First-principles data

a lone rhodium adatom at an A step on Rh(111) whose edge has tin in every second site was studied in transition-state theory on r²SCAN+rVV10 with PBEsol's prefactor (remark: this method missed its lab check on barriers; the slab's magnetism may be an artefact; the added element's arrangement is assumed; the prefactor is assumed, and may be tenfold off), where its k_terrace per path for hopping (T = 25 °C) equals 9.7e+10 s⁻¹ and its k_terrace per path for hopping (T = 100 °C) equals 2e+11 s⁻¹. Within r²SCAN+rVV10, an isolated slab with 5 metal-atom layers built from bulk P42/nmc HfO2 in the (101) orientation (indexed on a 3.6 × 3.6 × 5.2 Å cell, with 5 H2O taken up on each face per 45 Å² cell) (remark: not checked against measurements; it may have no barrier to the lower form; only metastable) is found to have a ΔE above the lowest-energy configuration found for the same film of 36 meV per cation. Within HSE06, a Hf atom (bonded to 5 O at 1.90 to 2.12 Å; 2.2 Å from the defect's centre; 1.6 Å into the amorphous HfO2 from the interface) at an O vacancy (charge +2; 0.5 Å into the amorphous In3GaZn2O8 from the interface) in a stack of amorphous HfO2 on amorphous In3GaZn2O8 (remark: one small model of the interface; includes a wider rearrangement of the stack) is found to have a Hf IAO charge (ground state) of 1.53 e. Ga migration by the interstitial mechanism in Ti3SiC2 in P63/mmc was studied in RPBE on r²SCAN geometries (remark: not checked against measurements), where its migration barrier within the (001) plane equals 0.30 eV, its upper limit on the migration energy for diffusion in all three dimensions equals 8.49 eV and its highest saddle-point energy along the Ga diffusion path relative to bulk Ga equals 1.44 eV. An In atom (bonded to 5 O; to 6 O without the defect; 3.77 Å from the defect) at an O vacancy (charge +2; the missing O was bonded to 4 In; nearest metals In at 2.2 Å, In at 2.4 Å, In at 2.7 Å, In at 2.7 Å and In at 3.3 Å) in amorphous In-Ga-O with In:Ga = 3:1 was studied in r2SCAN (remark: not checked against measurements; a learned potential made the glass; includes a lasting rearrangement of the glass; without the cell's charged background, about 0.2 eV higher per unit of positive charge; with the core hole its sign may differ), where its initial-state In 1s core-level binding energy shift relative to the In average in the defect-free film equals -0.22 eV and its ΔEB(In 1s, initial state) with respect to the same site in the defect-free cell equals -0.14 eV. Within r²SCAN+rVV10, initially clean m-ZrO2(001) with 0.9 HBr/nm² adsorbed (rearranged structure) (1.07 nm² cell) (remark: from a provisional projection) is found to have an average O-Zr back-bond ICOHP before surface modification (bonds that stay intact, surface O that receives 1 added H) of -6.33 eV and a final-state average ICOHP of the unbroken back bonds to Zr of surface O atoms having 1 added H neighbors of -3.85 eV. the gas-phase ligand exchange ReF6 + AlH(CH3)2 → ReHF5 + Al(CH3)2F was studied in ωB97M-V//ωB97X-D3(BJ) (remark: not checked against measurements; strong spin-orbit coupling is left out), where its heat of reaction ΔH at 298 K equals -113.1 kJ/mol, its free enthalpy of reaction ΔrG at 100 °C and 1 bar equals -122.7 kJ/mol, its free enthalpy of reaction ΔrG at 200 °C and 1 bar equals -125.2 kJ/mol, its free enthalpy of reaction ΔrG at 300 °C and 1 bar equals -127.7 kJ/mol and its free enthalpy of reaction ΔrG at 400 °C and 1 bar equals -130.1 kJ/mol. The Ta_Mo-C_i pair in Mo in #229 (108-site supercell, 2.22 Å apart, sharing 4 host neighbours, C beside 5 Mo) was studied in r2SCAN, where its shortest C-Mo interatomic distance equals 1.95 Å. PhNH2 on bare Ni(100) (coverage 1.04 per nm², intact) was studied in rev-vdW-DF2 (remark: the same calculation in r2SCAN+rVV10 missed its lab check), where its electronic adsorption energy ΔE_ads, exothermic negative equals -2.82 eV. Within ωB97M-V//ωB97X-D3(BJ), the ligand redistribution RhF6(g) + Zn(C2H5)2(g) → Rh(C2H5)F5(g) + Zn(C2H5)F(g) (remark: not checked against measurements) is found to have a relative enthalpy of the transition state at 298 K, quartet path, step 1/2, versus separated reactants of -391.2 kJ/mol. a tetragonal P4mm PbZr0.5Ti0.5O3(001) ferroelectric capacitor with Pt(001) electrodes under short-circuit boundary conditions (16 cation planes thick, ending in (Zr,Ti)O2 below and PbO above, ordered alloy, fcc Pt strained to fit the film, abrupt single-domain model, polarized away from the top interface, planes counted from the interface that the polarization points away from) was studied in r²SCAN+rVV10 (remark: not checked against measurements), where its average Bader charge of the cations in cation plane 13 equals 1.40 e, its average Bader charge of the cations in cation plane 14 equals 2.46 e, its average Bader charge of the cations in cation plane 15 equals 1.41 e and its average Bader charge of the cations in cation plane 16 equals 2.30 e. The band of the bend of CH bonded to two C and Ru (the 6th highest in wavenumber of 7 such; 3 modes per cell) at the reacting site after the step C5H5* → C5H4* + H* (earlier: Cp is adsorbed alone) on bare Ru(0001) surface (1.0 nm² cell) was studied in r²SCAN+rVV10 (remark: the product may have lower forms), where its share of the assigned vibration in the band equals 74 %. Within r²SCAN+rVV10, one H atom on free-standing monolayer h-BN with a vacancy cluster of one B and its three nearest neighbours (at the transition state for passing through) (remark: bonds of the sheet break open) is found to have a separation from the middle plane of the host sheet of 0.03 Å, a Bader effective charge of H of -0.54 e, a magnetic moment on H within the projector augmented-wave sphere of 0.01 μ_B, a distance d(H–B) from the guest H to the sheet's closest B of 1.37 Å, a max. atomic displacement (sheet) of 0.38 Å and a sheet deformation energy of 1.23 eV. Within harmonic transition-state theory on r²SCAN+rVV10//rev-vdW-DF2, the reaction Ti(CH3)Cl3* → Ti(CH3)Cl2* + Cl* on Al-terminated γ-TiAl(110) precovered with 6.6 C2H5 per nm² (1.37 nm² cell) (remark: the same calculation in rev-vdW-DF2 missed its lab check on clean surfaces' barriers; the barrier may be far too high, as the path may not begin at the reactant's lowest pose; the surface itself rearranges; the layer rearranges into a higher form than its reference, and a lower one may exist; may include a further rebuilding of the surface; the barrier may be far too high, as the top wasn't joined to the reactant; no saddle, as the path falls straight to the products; the slab's lower magnetic state isn't used; may be too fast, as any rise to the separated fragments isn't counted) is found to have a log10(reaction probability per collision from the gas) at 300 °C, site blocking by the layer ignored of -17.0. Within ωB97M-V//ωB97X-D3(BJ), SiH2I2 + (CH3)3CNH2 → SiHI2NHC(CH3)3 + H2 (gas-phase protonolysis) is found to have a heat of reaction ΔH at 298 K of -61.9 kJ/mol, a free enthalpy of reaction ΔrG at 100 °C and 1 bar of -40.7 kJ/mol, a free enthalpy of reaction ΔrG at 200 °C and 1 bar of -34.6 kJ/mol, a free enthalpy of reaction ΔrG at 300 °C and 1 bar of -28.7 kJ/mol and a free enthalpy of reaction ΔrG at 400 °C and 1 bar of -23.0 kJ/mol. A F-for-C substitution (FC) in zincblende SiC (charge +2, 1 unpaired electron, no free-carrier scattering, 1e20 defects/cm³) was studied in PBEsol (partly with r²SCAN force constants) + T-matrix and Boltzmann transport (remark: the same calculation in r2SCAN missed its lab check on dopants that give free carriers; the defect's scattering is probably a little low; leaves out scattering by the defect's spin or reorientation; from a small supercell, whose images affect the defect strongly; rough, as an atom is too loosely held to be harmonic), where its mean defect-induced phonon scattering rate at 2 THz equals 3.7 ns⁻¹, its mean defect-induced phonon scattering rate at 3 THz equals 580 ns⁻¹, its mean defect-induced phonon scattering rate at 4 THz equals 18 ns⁻¹, its mean defect-induced phonon scattering rate at 6 THz equals 100 ns⁻¹, its mean defect-induced phonon scattering rate at 8 THz equals 140 ns⁻¹ and its mean defect-induced phonon scattering rate at 12 THz equals 94 ns⁻¹.